First-principles data

[r2SCAN+rVV10] bare monoclinic ZrO2(-111), reaction Zr* + NbF5(g) → [1 Nb in Zr's place, with 1 F adsorbed]* + ZrF4(g) at a top Zr atom (originally bonded to 6 O), 1.33 nm² cell (remark: not checked against measurements): reaction energy of the conversion = -0.73 eV